rutile titania in P4₂/mnm, nearest-neighbor F_{O}–F_{O} pair, charge 0, spin 1, about C2 symmetry, nucleus: Ti with 6 O at 2.00 to 2.03 Å, with the most spin, mean of 2 alike by PBEsol on HSE06 geometries (remark: not checked against measurements) => quadrupole coupling eQVzz/h of ⁴⁷Ti 11.6 MHz